Computed values

formula	symmetry	system	theory	result
HfZrN2	C2/m	(010) slab, 6.3 Å thick film	r2SCAN	density of states within about 0.2 eV of the Fermi level 0.512 states/eV per atom
NiAuSnSb	-	(11-20) film, about 10 Å thick (on the ordered crystal's own axes), with Pb for the outermost Sn	HSEsol	density of states within about 0.2 eV of the Fermi level 0.368 states/eV per atom
CoCu2Al4	Cm	-	PBEsol	density of states within about 0.2 eV of the Fermi level 0.361 states/eV per atom; shear modulus (Hill average) 40.62 GPa; Young's modulus (Hill average) 109.8 GPa; Poisson's ratio (Hill average) 0.351; longitudinal speed of sound in a polycrystal 5.793 km/s; transverse speed of sound in a polycrystal 2.773 km/s
Pd2InGa	P4/mmm	(110) slab, 10.9 Å thick film	vdW-DF-cx	density of states within about 0.2 eV of the Fermi level 0.369 states/eV per atom